## monoclinic Ba<sub>2</sub>Rh<sub>3</sub>O<sub>8</sub> in C2/m
hybrid DFT (HSE06) results
highest Rh on-site moment magnitude within atom-centered spheres: 0.51 μ_B
highest O on-site moment magnitude within atom-centered spheres: 0.17 μ_B

## Mg14NiCoO16 in P4/mmm
hybrid DFT (HSE06) results
highest Co on-site moment magnitude within atom-centered spheres: 2.60 μ_B
highest Ni on-site moment magnitude within atom-centered spheres: 1.69 μ_B

## rhombohedral K<sub>6</sub>TiF<sub>12</sub> in R-3
hybrid DFT (HSE06) results
highest F on-site moment magnitude within atom-centered spheres: 0.34 μ_B

## monoclinic Nb<sub>15</sub>MoO<sub>41</sub> in C2
hybrid DFT (HSE06) results
highest O on-site moment magnitude within atom-centered spheres: 0.17 μ_B